LaRh2Pd4 intermetallic (space group I4/mmm, tetragonal)
functional: HSE06
calculated band gap: 0.0 eV

strontium gallium aluminum selenide SrGaAlSe4 (space group P4/nbm, tetragonal)
functional: Hartree-Fock
remark: without LO-TO splitting
highest zone-center phonon: 426 cm-1

Sn2Pb2SSe2Te (space group Pmm2, orthorhombic)
functional: HSE06
formation energy: -0.4 eV/atom

KAgC2N2 (space group C2/m)
functional: r2SCAN
mean electronic relative permittivity: 2.382
long-wavelength refractive index (mean over directions): 1.543
lab value: KAgC2N2 (P-31c): refractive index 1.63 (at 589 nm, along c, 298 K)